Task: estimate the r2SCAN meta-GGA result for OsTiGe (Ima2).
Answer: mass per unit volume 11.5 g/cm3